We ran CCSD(T)//ωB97X-D3(BJ) on dissociative electron ionisation of an isolated RuH(CO)2 molecule into Ru(CO)2⁺, atomic hydrogen and 2 outgoing electrons (remark: not checked against measurements) and found that its thermochemical threshold energy at 0 K is 10.18 eV. When dissociative ionization of gaseous CF3CF2CH3 into CH3CFCF3 + F⁺ + 2 e⁻ by electron impact (parent molecule: 1,1,1,2,2-pentafluoropropane) is calculated with r2SCAN-D4//ωB97X-D3(BJ), the thermochemical threshold energy at 0 K is 22.43 eV. We ran B2GP-PLYP-D3(BJ)//ωB97X-D3(BJ) on ion-pair production in the gas phase (e + CH3 → CH2⁺ + H⁻ + e) (remark: not checked against measurements) and found that its thermochemical threshold energy at 0 K is 14.41 eV. We ran PBE0-D3(BJ)//ωB97X-D3(BJ) on the gas-phase dissociative ionization e⁻ + GaH(NH2)2 → Ga(NH2)2⁺ + H + 2 e⁻ (remark: not checked against measurements) and found that its thermochemical threshold energy at 0 K is 10.03 eV. We ran B2GP-PLYP-D3(BJ)//ωB97X-D3(BJ) on the OH⁺ + GaF(OH) + 2e⁻ fragmentation channel of gas-phase GaF(OH)2 under electron impact (remark: not checked against measurements) and found that its thermochemical threshold energy at 0 K is 17.23 eV. We ran ωB97M-V//ωB97X-D3(BJ) on the gas-phase dissociative electron attachment e⁻ + PH2(vinyl) → PH2⁻ + C2H3 (remark: not checked against measurements) and found that its thermochemical threshold energy at 0 K is 2.25 eV. We ran B2GP-PLYP-D3(BJ)//ωB97X-D3(BJ) on dissociative electron ionisation of an isolated SF3Br molecule into SF2Br⁺, atomic fluorine and 2 outgoing electrons (remark: not checked against measurements) and found that its thermochemical threshold energy at 0 K is 11.65 eV. When the gas-phase dissociative electron attachment e⁻ + Si(SiH3)Cl3 → SiCl3 + SiH3⁻ is calculated with B2GP-PLYP-D3(BJ)//ωB97X-D3(BJ) (remark: not checked against measurements), the thermochemical threshold energy at 0 K is 2.04 eV. We ran r2SCAN-D4//ωB97X-D3(BJ) on the O-loss channel forming RuO2F⁻ in DEA to gaseous RuO3F (remark: not checked against measurements) and found that its thermochemical threshold energy at 0 K is 1.10 eV. When the gas-phase dissociative ionization e⁻ + SnMe2(NH2)2 → SnMe(NH2)2⁺ + CH3 + 2 e⁻ is calculated with B2GP-PLYP-D3(BJ)//ωB97X-D3(BJ) (remark: not checked against measurements), the thermochemical threshold energy at 0 K is 9.04 eV. We ran ωB97M-V//ωB97X-D3(BJ) on the H-loss channel forming CFI⁻ in DEA to gaseous CHFI (remark: not checked against measurements) and found that its thermochemical threshold energy at 0 K is 1.74 eV. We ran PBE0-D3(BJ)//ωB97X-D3(BJ) on the gas-phase ion-pair formation e⁻ + MoO2HCl → MoO2Cl⁺ + H⁻ + e⁻ (remark: not checked against measurements) and found that its thermochemical threshold energy at 0 K is 11.62 eV. We ran B2GP-PLYP-D3(BJ)//ωB97X-D3(BJ) on the gas-phase dissociative electron attachment e⁻ + ReO2F3 → ReO2F2⁻ + F (remark: not checked against measurements) and found that its thermochemical threshold energy at 0 K is 1.64 eV. We ran CCSD(T)//ωB97X-D3(BJ) on the gas-phase ion-pair formation e⁻ + Ni(CO)(CNMe) → Ni(CNMe)⁻ + CO⁺ + e⁻ (CNMe: methyl isocyanide) (remark: not checked against measurements; some of this molecule's thresholds have a large triples correction) and found that its thermochemical threshold energy at 0 K is 16.23 eV. We ran PBE0-D3(BJ)//ωB97X-D3(BJ) on dissociative electron ionisation of an isolated RuCl2Br2 molecule into RuClBr2⁺, atomic chlorine and 2 outgoing electrons (remark: not checked against measurements; a ground state's spin is unsure) and found that its thermochemical threshold energy at 0 K is 11.65 eV. When the gas-phase DEA channel Fe(C6H6) + e⁻ → Fe⁻ + C6H6 is calculated with CCSD(T)//ωB97X-D3(BJ) (remark: not checked against measurements; some of this molecule's thresholds have a large triples correction), the thermochemical threshold energy at 0 K is 0.89 eV. We ran r2SCAN-D4//ωB97X-D3(BJ) on the gas-phase dissociative electron attachment e⁻ + LaMe2(OH) → LaMe2 + OH⁻ (remark: not checked against measurements) and found that its thermochemical threshold energy at 0 K is 3.51 eV. When the gas-phase dissociative ionization e⁻ + ZnEt(NEt2) → ZnEt⁺ + NEt2 + 2 e⁻ is calculated with r2SCAN-D4//ωB97X-D3(BJ) (remark: not checked against measurements), the thermochemical threshold energy at 0 K is 9.91 eV. When dissociative ionization of gaseous NbS2 into NbS + S⁺ + 2 e⁻ by electron impact is calculated with B2GP-PLYP-D3(BJ)//ωB97X-D3(BJ) (remark: not checked against measurements), the thermochemical threshold energy at 0 K is 15.46 eV. When dissociative ionization of gaseous SiH2Cl into SiHCl + H⁺ + 2 e⁻ by electron impact is calculated with B2GP-PLYP-D3(BJ)//ωB97X-D3(BJ) (remark: not checked against measurements), the thermochemical threshold energy at 0 K is 16.09 eV. We ran ωB97M-V//ωB97X-D3(BJ) on the gas-phase ion-pair formation e⁻ + InMe(dmae) → InMe⁻ + dmae⁺ (rearranged) + e⁻ (dmae: 2-dimethylaminoethoxo) (remark: not checked against measurements) and found that its thermochemical threshold energy at 0 K is 7.12 eV. We ran ωB97M-V//ωB97X-D3(BJ) on the gas-phase dissociative ionization e⁻ + GaMe2(NHMe) → GaMe2⁺ + NHMe + 2 e⁻ (remark: not checked against measurements) and found that its thermochemical threshold energy at 0 K is 9.54 eV. We ran PBE0-D3(BJ)//ωB97X-D3(BJ) on dissociative ionization of gaseous BF2Cl into BF2 + Cl⁺ + 2 e⁻ by electron impact (remark: not checked against measurements) and found that its thermochemical threshold energy at 0 K is 18.13 eV. When the gas-phase ion-pair formation e⁻ + CaMe → Ca⁺ + CH3⁻ + e⁻ is calculated with CCSD(T)//ωB97X-D3(BJ) (remark: not checked against measurements), the thermochemical threshold energy at 0 K is 7.46 eV. We ran CCSD(T)//ωB97X-D3(BJ) on the gas-phase dissociative electron attachment e⁻ + GeH3(NMe2) → GeH3 + NMe2⁻ (remark: not checked against measurements) and found that its thermochemical threshold energy at 0 K is 2.58 eV. We ran ωB97M-V//ωB97X-D3(BJ) on dissociative electron attachment to gas-phase IrCl(PF3)2 yielding Cl⁻ and Ir(PF3)2 (remark: not checked against measurements) and found that its thermochemical threshold energy at 0 K is 0.84 eV. We ran r2SCAN-D4//ωB97X-D3(BJ) on dissociative electron attachment to gas-phase LuBr2 yielding Br⁻ and LuBr (remark: not checked against measurements) and found that its thermochemical threshold energy at 0 K is 0.93 eV. When the gas-phase dissociative ionization e⁻ + CoCl2(PMe3) → CoCl(PMe3) + Cl⁺ + 2 e⁻ is calculated with PBE0-D3(BJ)//ωB97X-D3(BJ) (remark: not checked against measurements), the thermochemical threshold energy at 0 K is 16.62 eV. When the gas-phase ion-pair formation e⁻ + SiCl(NCO) → SiCl⁺ + NCO⁻ + e⁻ is calculated with B2GP-PLYP-D3(BJ)//ωB97X-D3(BJ) (remark: not checked against measurements), the thermochemical threshold energy at 0 K is 8.49 eV. When dissociative electron ionisation of an isolated RuBr2(CO)2 molecule into RuBr(CO)2⁺, atomic bromine and 2 outgoing electrons is calculated with CCSD(T)//ωB97X-D3(BJ) (remark: not checked against measurements), the thermochemical threshold energy at 0 K is 11.10 eV. We ran PBE0-D3(BJ)//ωB97X-D3(BJ) on the gas-phase dissociative ionization e⁻ + CH2FCHF2 → CH2FCF2 + H⁺ + 2 e⁻ (parent molecule: 1,1,2-trifluoroethane) and found that its thermochemical threshold energy at 0 K is 17.72 eV. When the gas-phase dissociative electron attachment e⁻ + Pt(MeCp)Me → Pt(MeCp) + CH3⁻ is calculated with PBE0-D3(BJ)//ωB97X-D3(BJ) (remark: not checked against measurements; a ground state's spin is unsure), the thermochemical threshold energy at 0 K is 2.82 eV.